Computed values

At the r2SCAN meta-GGA level, orthorhombic CoAs (Pnma, No. 62) shows a largest atomic moment of 0.38 μB, a magnetisation of 0.15 T, a size of the spin polarisation at Fermi level of 48 % and a lead of parallel spins over the best other order of 11 meV per magnetic atom. According to r2SCAN meta-GGA, cubic LiRu2O4 (Fd-3m, No. 227) has a largest atomic moment of 0.99 μB, a magnetisation of 0.47 T and a lead of parallel spins over the best other order of 6 meV per magnetic atom. At the r²SCANh level, tetragonal SrLaNiO4 (I4mm, No. 107) (remark: the magnetic order is undecided) shows a largest atomic moment of 1.35 μB, a magnetisation of 0.00 T and a lead of parallel spins over the best other order of -5 meV per magnetic atom. According to r²SCAN+U, monoclinic MgNiP2O7 (C2, No. 5) has a largest atomic moment of 1.74 μB, a magnetisation of 0.00 T and a lead of parallel spins over the best other order of -2 meV per magnetic atom. At the r2SCAN meta-GGA level, orthorhombic VSO4 (Cmcm, No. 63) shows a largest atomic moment of 2.24 μB, a magnetisation of 0.00 T and a lead of parallel spins over the best other order of -46 meV per magnetic atom. According to r²SCAN+U, orthorhombic KCoMn2O6 (Cmcm, No. 63) (remark: the magnetic order is undecided) has a largest atomic moment of 2.66 μB, a magnetisation of 0.52 T and a lead of parallel spins over the best other order of 0.0 meV per magnetic atom. At the r2SCAN meta-GGA level, cubic Fe7Co (Im-3m, No. 229) shows a largest atomic moment of 2.82 μB, a magnetisation of 2.55 T, a size of the spin polarisation at Fermi level of 64 % and a lead of parallel spins over the best other order of 181 meV per magnetic atom. At the r²SCAN+U level, monoclinic Cu2Zn3(AsO4)3 (C2/c, No. 15) shows a largest atomic moment of 0.69 μB, a magnetisation of 0.00 T and a lead of parallel spins over the best other order of -1 meV per magnetic atom. According to r²SCAN+U, orthorhombic NiPdO2 (Pmna, No. 53) has a largest atomic moment of 1.61 μB, a magnetisation of 0.00 T and a lead of parallel spins over the best other order of -29 meV per magnetic atom. According to r²SCAN+U, honeycomb-ordered Na3Ni2SbO6 has a largest atomic moment of 1.70 μB, a magnetisation of 0.00 T and a lead of parallel spins over the best other order of -2 meV per magnetic atom. At the r2SCAN meta-GGA level, cubic Lu2FeCo3 (P4_332, No. 212) shows a largest atomic moment of 2.70 μB, a magnetisation of 0.74 T, a size of the spin polarisation at Fermi level of 57 % and a lead of parallel spins over the best other order of 93 meV per magnetic atom. At the r2SCAN meta-GGA level, orthorhombic MgSc3CrZr3N8 (Pmmm, No. 47) shows a largest atomic moment of 2.60 μB, a magnetisation of 0.00 T, a size of the spin polarisation at Fermi level of 0.00 % and a lead of parallel spins over the best other order of -10 meV per magnetic atom. At the r2SCAN meta-GGA level, tetragonal ZnCoSe2 (P-4m2, No. 115) shows a largest atomic moment of 2.30 μB, a magnetisation of 0.00 T and a lead of parallel spins over the best other order of -126 meV per magnetic atom. According to r²SCAN+U, triclinic K2Cu3(SeO3)4 (P-1, No. 2) has a largest atomic moment of 0.71 μB, a magnetisation of 0.00 T and a lead of parallel spins over the best other order of -15 meV per magnetic atom. At the r²SCAN+U level, tetragonal ZrWO4 (I4_1/amd, No. 141) shows a largest atomic moment of 1.13 μB, a magnetisation of 0.37 T and a lead of parallel spins over the best other order of 2 meV per magnetic atom. At the r2SCAN meta-GGA level, monoclinic Gd2Si2O7 (P2_1/c, No. 14) (remark: the magnetic order is undecided) shows a largest atomic moment of 6.88 μB, a magnetisation of 0.00 T and a lead of parallel spins over the best other order of -1 meV per magnetic atom. At the r²SCAN+U level, Mn6Ti5Ge7O30 (P-1) (remark: the magnetic order is undecided) shows a largest atomic moment of 4.20 μB, a magnetisation of 0.00 T and a lead of parallel spins over the best other order of -2 meV per magnetic atom. At the r2SCAN meta-GGA level, FeCo4Ni (P4/mmm) shows a largest atomic moment of 3.05 μB, a magnetisation of 1.94 T, a size of the spin polarisation at Fermi level of 46 % and a lead of parallel spins over the best other order of 56 meV per magnetic atom. According to r2SCAN meta-GGA, Fe2Al3Ti5N10 (P3m1) has a largest atomic moment of 3.17 μB, a magnetisation of 0.00 T, a size of the spin polarisation at Fermi level of 0.00 % and a lead of parallel spins over the best other order of -219 meV per magnetic atom. According to r2SCAN meta-GGA, orthorhombic Sc7Ni2Ga (Cmc2_1, No. 36) has a largest atomic moment of 0.25 μB, a magnetisation of 0.15 T and a size of the spin polarisation at Fermi level of 3 %. At the r2SCAN meta-GGA level, rhombohedral GdLuO3 (R-3, No. 148) shows a largest atomic moment of 6.84 μB, a magnetisation of 0.00 T and a lead of parallel spins over the best other order of -2.6 meV per magnetic atom. At the r2SCAN meta-GGA level, monoclinic KNbS2 (P2_1/m, No. 11) (remark: the magnetic order is undecided) shows a largest atomic moment of 0.14 μB, a magnetisation of 0.00 T, a size of the spin polarisation at Fermi level of 0.00 % and a lead of parallel spins over the best other order of -3 meV per magnetic atom. According to r²SCAN+U, cubic Ba2CuTaO6 (Fm-3m, No. 225) has a largest atomic moment of 0.97 μB, a magnetisation of 0.00 T and a lead of parallel spins over the best other order of -102 meV per magnetic atom. According to r2SCAN meta-GGA, cubic NbNi4Zn (F-43m, No. 216) (remark: the magnetic order is undecided) has a largest atomic moment of 0.14 μB, a magnetisation of 0.07 T, a size of the spin polarisation at Fermi level of 28 % and a lead of parallel spins over the best other order of 3 meV per magnetic atom.